DFT results

Compound & Space group & System & Theory & Remark & Result \\
\hline
orthorhombic ClHMnO & Cmc21, No. 36 & Fe_{Mn}, on 1 of 8 sublattice sites & PBEsol+DMFT & - & largest local d moment surviving at long times in the paramagnet 4.874 μ_B; highest instantaneous on-site magnetic moment of the d electrons 4.887 μ_B \\
tetragonal FeRh4 & I4/mmm, No. 139 & Co_{Fe}, on 1 of 5 sublattice sites & PBEsol+DMFT & not the ground state & largest local d moment surviving at long times in the paramagnet 2.408 μ_B; highest instantaneous on-site magnetic moment of the d electrons 2.736 μ_B \\
rhombohedral Pd3Te8 & R-3, No. 148 & neutral Pd_{Te} (4-fold site), 33-atom host supercell & PBEsol+DMFT & - & largest local d moment surviving at long times in the paramagnet 0.033 μ_B; highest instantaneous on-site magnetic moment of the d electrons 0.814 μ_B \\
tetragonal La438 & I4/mmm, No. 139 & Te_{Ni} (site 2 of 2), on 1 of 6 sublattice sites & PBEsol+DMFT & - & largest local d moment surviving at long times in the paramagnet 0.692 μ_B; highest instantaneous on-site magnetic moment of the d electrons 1.066 μ_B \\
tetragonal ruthenium dioxide & P42/mnm, No. 136 & - & PBEsol+DMFT & - & largest local d moment surviving at long times in the paramagnet 0.661 μ_B; highest instantaneous on-site magnetic moment of the d electrons 1.665 μ_B \\
geikielite (MgTiO3) & R-3 & - & PBEsol+DMFT & - & largest local d moment surviving at long times in the paramagnet 0.023 μ_B; highest instantaneous on-site magnetic moment of the d electrons 1.168 μ_B \\
orthorhombic AsFe2LaN & Cmcm, No. 63 & - & PBEsol+DMFT & - & largest local d moment surviving at long times in the paramagnet 0.561 μ_B; highest instantaneous on-site magnetic moment of the d electrons 1.922 μ_B; effective mass enhancement 1.702 \\
rhombohedral FeGaMnRu & R3m, No. 160 & - & PBEsol+DMFT & - & largest local d moment surviving at long times in the paramagnet 2.684 μ_B; highest instantaneous on-site magnetic moment of the d electrons 3.045 μ_B \\
monoclinic cobalt pyrovanadate & C2/m, No. 12 & - & PBEsol+DMFT & - & largest local d moment surviving at long times in the paramagnet 2.888 μ_B; highest instantaneous on-site magnetic moment of the d electrons 2.914 μ_B \\
211 MAX phase AlCTa2 & - & Mn_{Ta}, on 1 of 16 sublattice sites & PBEsol+DMFT & - & largest local d moment surviving at long times in the paramagnet 2.427 μ_B; highest instantaneous on-site magnetic moment of the d electrons 2.943 μ_B \\
TiTaCN & R3m & neutral B interstitial, 28-atom cell & PBEsol+DMFT & - & largest local d moment surviving at long times in the paramagnet 0.085 μ_B; highest instantaneous on-site magnetic moment of the d electrons 1.507 μ_B \\
rhombohedral In3Mg2S8V & R-3m, No. 166 & neutral v_{S} (next to 2 In, 1 Mg and 1 V), 28-atom host supercell & PBEsol+DMFT & - & largest local d moment surviving at long times in the paramagnet 2.943 μ_B; highest instantaneous on-site magnetic moment of the d electrons 3.079 μ_B \\
orthorhombic AgFe2S3 & Cmce, No. 64 & N_{S} (4-fold site), on 1 of 12 sublattice sites & PBEsol+DMFT & - & largest local d moment surviving at long times in the paramagnet 0.781 μ_B; highest instantaneous on-site magnetic moment of the d electrons 1.999 μ_B \\
rhombohedral Cr4GeSe8 & R-3m, No. 166 & Mn_{Cr} (site 2 of 2), on 1 of 8 sublattice sites & PBEsol+DMFT & - & largest local d moment surviving at long times in the paramagnet 3.352 μ_B; highest instantaneous on-site magnetic moment of the d electrons 3.570 μ_B \\
orthorhombic LaLiRhSi2 & F222, No. 22 & - & PBEsol+DMFT & - & largest local d moment surviving at long times in the paramagnet 0.090 μ_B; highest instantaneous on-site magnetic moment of the d electrons 1.173 μ_B; effective mass enhancement 1.054 \\
tetragonal Al5FeRu4 & P4/mmm, No. 123 & neutral Al_{Ru} (8-fold site), 40-atom host supercell & PBEsol+DMFT & - & largest local d moment surviving at long times in the paramagnet 2.202 μ_B; highest instantaneous on-site magnetic moment of the d electrons 2.489 μ_B \\
orthorhombic NiV & Cmmm, No. 65 & - & PBEsol+DMFT & - & largest local d moment surviving at long times in the paramagnet 0.233 μ_B; highest instantaneous on-site magnetic moment of the d electrons 1.911 μ_B; effective mass enhancement 1.395 \\
rhombohedral C7Si5Ti2 & R3m, No. 160 & P_{Si} (site 2 of 5), 20% P doping & PBEsol+DMFT & - & largest local d moment surviving at long times in the paramagnet 0.210 μ_B; highest instantaneous on-site magnetic moment of the d electrons 1.449 μ_B \\
rhombohedral Mg2MnO6Pb & R3, No. 146 & Li_{Mg} (site 1 of 2), on 1 of 8 sublattice sites & PBEsol+DMFT & - & largest local d moment surviving at long times in the paramagnet 2.926 μ_B; highest instantaneous on-site magnetic moment of the d electrons 3.148 μ_B \\
monoclinic lithium cobalt phosphate & C2/c, No. 15 & - & PBEsol+DMFT & - & largest local d moment surviving at long times in the paramagnet 2.886 μ_B; highest instantaneous on-site magnetic moment of the d electrons 2.905 μ_B \\
triclinic O3VZn & P-1, No. 2 & (001) slab, 5.0-Å-thick slab & PBEsol+DMFT & - & largest local d moment surviving at long times in the paramagnet 1.000 μ_B; highest instantaneous on-site magnetic moment of the d electrons 1.591 μ_B \\
orthorhombic IrRh & Pmmn, No. 59 & - & PBEsol+DMFT & - & largest local d moment surviving at long times in the paramagnet 0.102 μ_B; highest instantaneous on-site magnetic moment of the d electrons 1.293 μ_B; effective mass enhancement 1.105 \\
tetragonal Co3Ta & I4/mmm, No. 139 & (100) slab, 5.4-Å-thick slab & PBEsol+DMFT & - & largest local d moment surviving at long times in the paramagnet 1.325 μ_B; highest instantaneous on-site magnetic moment of the d electrons 1.770 μ_B; effective mass enhancement 2.613 \\
CoNiCu2 & P-6m2 & Zn substituting for Co, 12.5% Zn & PBEsol+DMFT & - & largest local d moment surviving at long times in the paramagnet 1.057 μ_B; highest instantaneous on-site magnetic moment of the d electrons 1.656 μ_B \\